DFT results

G0W0 with spin-orbit coupling gives K3SbSe4 (I-43m, no. 217) a calculated band gap of 3.11 eV.
HSE gives Mg3P2 (P-3m1) a net moment of 0.00 μB/atom.
Boltzmann equation in PET-OMAD (on a structure that the potential relaxed and DFT didn't) predicts that Li2CuSb (F-43m, no. 216) (temperature: 300) has a free path beyond which half of the heat is carried at 300 K by the Boltzmann equation in a learned potential of 8.2 nm.
r²SCAN predicts that KBiSe2 (R-3m, no. 166) has an energy of formation of -0.92 eV/atom.
r2SCAN+rVV10 predicts that CsI2O5F (Cm) has a lowest optical vibration at Γ of 52 cm⁻¹, a highest vibration at Γ, with the longitudinal shift of 871 cm⁻¹ and a mean frequency of the polar vibrations of 151 cm⁻¹.
HSE gives Ca3Zr2Ta2O12 (R3, no. 146) a calculated band gap of 5.04 eV.
r²SCAN gives ScHf3CN3 (Pm-3m, no. 221) a calculated band gap of 0.00 eV.
r2SCAN, averaged at 300 K gives InS (Pnnm) a mean hole mass of 0.62 mₑ.
phonons at Γ and the response to a field (r2SCAN) predicts that YHSe (P-6m2, no. 187) has a static permittivity, as AMSET was given it of 13.8 and a polar phonon's effective energy of 40 meV.
r²SCAN predicts that Rb4SnSi2Te6 (C2, no. 5) has a volume of 39.1 Å³/atom.
r2SCAN+rVV10 gives Mg2HgIn2 (I4/mmm) an energy of formation of -0.13 eV/atom.
r²SCAN gives KTh2Nb3O12 (Cmc21) a volume of 13.6 Å³/atom.